Crystal & Symmetry & System & Method & Remark & Result \\
\hline
4H-carborundum & - & F substituting for C complexed with vanadium substituting for Si, 4H polytype, charge +2, spin 1, on the hexagonal site of C and the quasi-cubic site of Si, about C1 symmetry, nucleus: F with 1 Si at 1.86 Å and 1 V at 2.06 Å, part of the defect, 2.06 Å from the atom with the most spin & DD-PBE0 on HSE06 geometries & - & ¹⁹F isotropic hyperfine interaction A_iso 12.3 MHz; axial component b of the fluorine-19 hyperfine interaction (A∥ = a_iso + 2b) -8.70 MHz; net unpaired spin inside the atomic Voronoi polyhedron 0.052 electrons \\
reaction Rh(CH2CHCHCH2)(Cp)* → Rh(Cp)* + CH2CHCHCH2* on Rh(211) precovered with 11.2 H per nm² & - & simulation cell of 1.78 nm² in the surface plane & rev-vdW-DF2 & this method missed its lab check on clean surfaces' barriers; it binds differently on the clean surface & change in apparent activation energy relative to the clean surface, both measured from the gas phase 1.03 eV \\
gaseous GeCl2 & - & name: germanium dichloride & binary-encounter-Bethe (BEB) theory on G0W0 levels//ωB97X-D3(BJ) & not checked against measurements & total electron impact ionisation cross-section at 12 eV 0.287 Å²; total electron impact ionisation cross-section at 15 eV 1.90 Å²; total electron impact ionisation cross-section at 20 eV 4.62 Å²; total electron impact ionisation cross-section at 30 eV 8.01 Å²; total electron impact ionisation cross-section at 50 eV 10.3 Å²; total electron impact ionisation cross-section at 70 eV 10.5 Å² \\
niobium(III) nitride (NbN) & P-6m2 & V_Nb–Cl complex, chlorine with 6 N and 8 Nb in its coordination shell & r2SCAN & rough, from a coarse k-mesh & trace of the relaxation volume tensor 4.2 Å3 \\
cobalt monosilicide (CoSi) & P213 & migration of the H interstitial, highest saddle point along the three-dimensional migration path, H adjacent to 1 Co and 2 Si & r2SCAN & rough, from a coarse k-mesh & trace of the relaxation volume tensor 3.8 Å3 \\
cubic diindium trioxide & - & Al substituting for In complexed with Zn substituting for In, charge -1, on the In site with 6 O at 2.18 Å and the In site with 6 O at 2.13 to 2.23 Å, atom: O with 1 Al at 1.92 Å, 2 In at 2.12 to 2.19 Å and 1 Zn at 2.35 Å, 1.9 Å from the defect & r2SCAN & - & ground-state partial charge on oxygen from Bader analysis -1.39 e; Bader charge difference Δq of O (defective minus pristine crystal) -0.10 e \\
hydroxylated α-cristobalite SiO2(101) with 4.9 single silanols per nm² & - & reaction O-SiH2(NEt2)* + O3 → O-SiH(NEt2)(OOOH)* (oxidant's insertion; following O-H* + SiH2(NEt2)2 → O-SiH2(NEt2)* + HNEt2; the grafted Si is bonded to one O of the surface), 1.63 nm² slab cell & rev-vdW-DF2//r2SCAN+rVV10 & not checked against measurements & energy of adsorption before reaction, with negative values for bound states -0.49 eV; ΔE_rxn from the separated reactants to the product -3.27 eV; E_rxn at the most stable site found (product vs. separated reactants) -3.55 eV \\
C & Fd-3m & Be on C's site next to Si on C's site, charge -1, spin 1/2, about C3v symmetry, nucleus: Be with 3 C at 1.61 Å and 1 Si at 1.86 Å, part of the defect, 1.86 Å from the atom with the most spin & HSE06 & - & integrated p spin density inside the atomic PAW sphere 0.158 electrons \\